{"formula": "Co₉Pd₅", "sg": "P3m1, trigonal", "xc": "MACE-MPA-0 (machine-learned potential)", "isotropic shear modulus μ (Hill approximation) [GPa]": 77.07, "isotropic Young's modulus in the Voigt–Reuss–Hill (VRH) scheme [GPa]": 202.4, "C11 [GPa]": 299.1, "C12 [GPa]": 141.9, "C13 [GPa]": 102.8, "C33 [GPa]": 332.4}
{"formula": "ordered SnZr₀.₅Ti₀.₅O₃", "sg": "R3m, rhombohedral", "xc": "revPBE+U", "hole eff. mass (directional harmonic avg.) [mₑ]": 0.848, "isotropic shear modulus μ (Hill approximation) [GPa]": 26.84, "isotropic Young's modulus in the Voigt–Reuss–Hill (VRH) scheme [GPa]": 73.39, "C11 [GPa]": 197.3, "C12 [GPa]": 91.12, "C13 [GPa]": 39.71}
{"formula": "Mg₃Zn₂CdTe₆(101̄0)", "sg": "P31m, trigonal", "case": "13.4 Å film", "xc": "PBEsol", "valence band maximum below the vacuum level [eV]": 5.6}
{"formula": "FeSi-type ruthenium monosilicide(001)", "case": "11.7 Å film", "xc": "r2SCAN", "surface formation energy [J/m^2]": 2.3}
{"formula": "PtCu₂(100)", "sg": "I4/mmm, tetragonal", "case": "5.5 Å film", "xc": "EAM (force field)", "surface formation energy [J/m^2]": 2.3}
{"formula": "CrTaTe₄", "sg": "Pmn2₁, orthorhombic", "case": "2D slab, 1 layer", "xc": "r2SCAN+rVV10", "vacuum work function [eV]": 4.7}
{"formula": "ordered In₀.₅Ga₀.₂₅Al₀.₂₅As₀.₂₅P₀.₇₅", "sg": "Cm, monoclinic", "xc": "PET-OMAD-S (machine-learned potential)", "atomic volume [A^3/atom]": 23}
{"formula": "ordered ZnSe₀.₅Te₀.₅(100)", "sg": "Pmn2₁, orthorhombic", "case": "6.2 Å film", "xc": "PBEsol", "electron affinity [eV]": 3.5}